Bi2S2Se in Pnma, #62 was studied in rev-vdW-DF2, where its volume equals 26.1 Å³ per atom.

S5Zr in Cmcm, #63 was studied in rev-vdW-DF2, where its density equals 3.14 g/cm³ and its states at Fermi level equals 0.00 per eV per atom.